Computed values

Calculations on Ta5Rh (space group P4/mmm) (-1% biaxial strain in the (001) plane) with PBEsol+DMFT yield a largest lasting magnetic moment of any d shell in the paramagnetic regime of 0.000 μ_B, an instantaneous d-shell moment (maximum over sites) of 1.256 μ_B and a quasiparticle mass renormalization of 1.014.
Calculations on Mg3NiPd2 (space group P4/mmm) with PBEsol+DMFT yield a largest lasting magnetic moment of any d shell in the paramagnetic regime of 0.072 μ_B, an instantaneous d-shell moment (maximum over sites) of 0.843 μ_B and a quasiparticle mass renormalization of 1.116.
With PBEsol+DMFT, we obtain for hexagonal CoRh$_{2}$Mo$_{3}$ (space group No. 187) a largest lasting magnetic moment of any d shell in the paramagnetic regime of 0.396 μ_B, an instantaneous d-shell moment (maximum over sites) of 1.782 μ_B and a quasiparticle mass renormalization of 1.355.
Calculations on monoclinic Ni$_{3}$Pt$_{6}$Nb$_{2}$Sc (space group No. 12) with PBEsol+DMFT yield a largest lasting magnetic moment of any d shell in the paramagnetic regime of 0.203 μ_B, an instantaneous d-shell moment (maximum over sites) of 1.726 μ_B and a quasiparticle mass renormalization of 1.196.
Calculations on trigonal Nb$_{2}$TaWC$_{2}$ (space group No. 156) with PBEsol+DMFT yield a largest lasting magnetic moment of any d shell in the paramagnetic regime of 0.061 μ_B, an instantaneous d-shell moment (maximum over sites) of 1.685 μ_B and a quasiparticle mass renormalization of 1.045.
Calculations on α-VIr (space group Cmmm) with PBEsol+DMFT yield a largest lasting magnetic moment of any d shell in the paramagnetic regime of 0.274 μ_B, an instantaneous d-shell moment (maximum over sites) of 1.840 μ_B and a quasiparticle mass renormalization of 1.334.
With PBEsol+DMFT, we obtain for orthorhombic CuCoRuW (space group No. 47) a largest lasting magnetic moment of any d shell in the paramagnetic regime of 0.128 μ_B, an instantaneous d-shell moment (maximum over sites) of 1.492 μ_B and a quasiparticle mass renormalization of 1.212.
With PBEsol+DMFT, we obtain for tetragonal AuNiTe (space group No. 129) a largest lasting magnetic moment of any d shell in the paramagnetic regime of 0.101 μ_B, an instantaneous d-shell moment (maximum over sites) of 0.967 μ_B and a quasiparticle mass renormalization of 1.351.
Calculations on Heusler Co$_{2}$FeGe (-0.8% strain applied along the [111] axis) with PBEsol+DMFT yield a largest lasting magnetic moment of any d shell in the paramagnetic regime of 2.568 μ_B and an instantaneous d-shell moment (maximum over sites) of 2.757 μ_B.
Calculations on cubic AlIrRuHf (space group No. 216) with PBEsol+DMFT yield a largest lasting magnetic moment of any d shell in the paramagnetic regime of 0.019 μ_B and an instantaneous d-shell moment (maximum over sites) of 1.405 μ_B.
Calculations on hexagonal SnNbSe$_{2}$ (space group No. 187) with PBEsol+DMFT yield a largest lasting magnetic moment of any d shell in the paramagnetic regime of 0.073 μ_B, an instantaneous d-shell moment (maximum over sites) of 1.697 μ_B and a quasiparticle mass renormalization of 1.066.
Calculations on orthorhombic Fe$_{2}$RuIrSr$_{2}$Si$_{4}$ (space group No. 21) with PBEsol+DMFT yield a largest lasting magnetic moment of any d shell in the paramagnetic regime of 0.791 μ_B, an instantaneous d-shell moment (maximum over sites) of 1.867 μ_B and a quasiparticle mass renormalization of 1.663.
With PBEsol+DMFT, we obtain for NbGe2 (space group P6222) a largest lasting magnetic moment of any d shell in the paramagnetic regime of 0.100 μ_B, an instantaneous d-shell moment (maximum over sites) of 1.727 μ_B and a quasiparticle mass renormalization of 1.076.
With PBEsol+DMFT, we obtain for Nb3MoRu2 (space group P4/mmm) a largest lasting magnetic moment of any d shell in the paramagnetic regime of 0.136 μ_B, an instantaneous d-shell moment (maximum over sites) of 1.718 μ_B and a quasiparticle mass renormalization of 1.166.
Calculations on cubic AgNiZr$_{2}$ (space group No. 225) with PBEsol+DMFT yield a largest lasting magnetic moment of any d shell in the paramagnetic regime of 0.168 μ_B, an instantaneous d-shell moment (maximum over sites) of 1.057 μ_B and a quasiparticle mass renormalization of 1.143.
Calculations on trigonal Pd$_{2}$ZrYSb$_{2}$ (space group No. 164) with PBEsol+DMFT yield a largest lasting magnetic moment of any d shell in the paramagnetic regime of 0.000 μ_B, an instantaneous d-shell moment (maximum over sites) of 0.701 μ_B and a quasiparticle mass renormalization of 1.006.